With r2SCANh, we obtain for hexagonal MoSi2 in No. 180 a magnetization M of 0.00 Bohr magnetons per atom.
Calculations on BeZnSi2P4 in I-4 with HSE06 yield a computed minimum direct band gap of 1.97 eV.
Calculations on orthorhombic Ga4OSe4 in No. 38 with r²SCAN yield a computed bandgap energy of 1.95 eV.
With HSE06, we obtain for tetragonal CuN3 in No. 141 a computed bandgap energy of 2.04 eV. As measured, CuN3 (I41/a) has a band gap of 4.17 eV.